Formula & Symmetry & Functional & Volume [Å³ per atom] \\
\hline
Sc2FePt3Si4 & P-4m2 & DFT-r2SCAN & 15.8 \\
Cu$_2$GaLa & R-3m & DFT-r2SCAN & 19.5 \\
Ho$_2$NdRb$_3$Te$_6$ & C2/m & r²SCAN+rVV10 & 37.1 \\
Mg4PdPt5 & Pmmm & DFT-r2SCAN & 15.4 \\
Li$_2$Pd$_5$U & I4/mmm & DFT-r2SCAN & 15.3 \\
KYZnBr6 & P-31c & r²SCAN+rVV10 & 32.7 \\
AuSbOSe & P21 & DFT-r2SCAN & 25.7 \\
BaCaTi₂O₆ & Amm2 & DFT-r2SCAN & 12.7 \\
Cl$_6$KPuSc & P-31c & r²SCAN+U & 31.1 \\
Y3Ge3Si2 & P-62m & DFT-r2SCAN & 20.9 \\
C26H24Cd2N6O14 & P-1 & r²SCAN+rVV10 & 10.4 \\
BiSn$_3$Sr$_2$Zn$_4$ & P-4m2 & DFT-r2SCAN & 25.2 \\